DFT results

FeCoNi3 [P3m1], Ru substituting for Co (next to 6 Co, 3 Fe and 3 Ni), 25% Ru by DFT-LDA -> average DOS within approximately ±0.4 eV of the Fermi level 1.399 states/eV per atom, degree of spin polarisation around EF -33.27 %, total spin moment per cell 19.3 μB, maximum site-projected spin moment 2.232 μB
ordered Ag3In0.5Al0.5 [R-3], neutral antisite indium on the aluminum sublattice (InAl), 32-atom cell by HSE06 hybrid DFT -> average DOS within approximately ±0.4 eV of the Fermi level 0.233 states/eV per atom